First-principles data

We ran r2SCAN+rVV10 on TiN(100) with a BeO(10$\bar{1}$0) overlayer (remark: this method missed its lab check) and found that its cross-plane DC dielectric constant of the film is 6.71. When FeCo(110) with a ZnGa$_{2}$O$_{4}$(110) overlayer is calculated with r2SCAN+rVV10 (remark: this method missed its lab check), the cross-plane DC dielectric constant of the film is 10.5. When RuAl(111) with a rhombohedral Al$_{2}$O$_{3}$(0001) overlayer is calculated with r2SCAN+rVV10 (remark: this method missed its lab check), the cross-plane DC dielectric constant of the film is 11.3. We ran r2SCAN+rVV10 on NiAl(110) with a ferroelectric orthorhombic ZrO$_{2}$(110) overlayer (remark: this method missed its lab check) and found that its cross-plane DC dielectric constant of the film is 24.3. When Nb(110) with a trigonal GeO$_{2}$(10$\bar{1}$0) overlayer is calculated with r2SCAN+rVV10 (remark: this method missed its lab check), the cross-plane DC dielectric constant of the film is 6.42. We ran r2SCAN+rVV10 on I41/amd HfSiO4(101) on Fm-3m Cu(100) (remark: this method missed its lab check) and found that its cross-plane DC dielectric constant of the film is 11.5. We ran r2SCAN+rVV10 on P-3m1 La2O3(0001) on I41/amd Mo2N(101) (remark: this method missed its lab check) and found that its cross-plane DC dielectric constant of the film is 25.2. When bcc W(111) with a BaF$_{2}$(111) overlayer is calculated with r2SCAN+rVV10 (remark: this method missed its lab check), the cross-plane DC dielectric constant of the film is 7.41.